r²SCAN+D4 gives zincblende AlP (uniaxial strain ε = +1.6% along [001]) a mean electron effective mass of 0.32 electron masses.
DFT-PBEsol gives K2MgF4 (I4/mmm) a calculated band gap of 6.60 eV.
DFT-PBEsol gives ScInAl2N4 (P4mm) (on the lattice of ScGaAl2N4) (remark: doubtful: the gap is so narrow that the bands may be inverted) a hole mass (harmonic mean over directions) of 0.513 m_e.
PET-OMAD-S (machine-learned potential) predicts that shandite-type Ni3Pb2Se2 (R-3m) has a bulk modulus of 62 GPa.
DFT-r2SCAN predicts that N₂NbTa (No. 123) (remark: doubtful) has a mean Fermi velocity of 8.608 10⁵ m/s.
DFT-PBEsol gives antifluorite Li₂Se a Poisson's ratio (Hill average) of 0.196, a longitudinal speed of sound in a polycrystal of 4.923 km/s, a transverse speed of sound in a polycrystal of 3.028 km/s and an elastic Debye temperature of 383.0 K.
DFT-PBEsol gives N₂Sr₂Zn (No. 139) ((001)-plane biaxial strain: +1.5%) an energy relative to the unstrained cell of 3.498 meV/atom and a mean in-plane stress, positive in tension of 2.020 GPa.
PET-MAD-S 1.6 (machine-learned potential) gives CaLi (No. 221) a longitudinal speed of sound in a polycrystal of 4.936 km/s, a transverse speed of sound in a polycrystal of 2.873 km/s and an elastic Debye temperature of 300.1 K.